* a free-standing (110) film of 8 cation layers cut from monoclinic (P21/c) Hf0.5Zr0.5O2, Hf and Zr in alternate planes, with 1 × (O replaced by 2 Cl) on each face per 38 Å² cell: r²SCAN+rVV10 (remark: not checked against measurements) change from the bulk in the spacing between cation layers 7 and 8 (counted from the face with the higher vacuum level) -4.3 %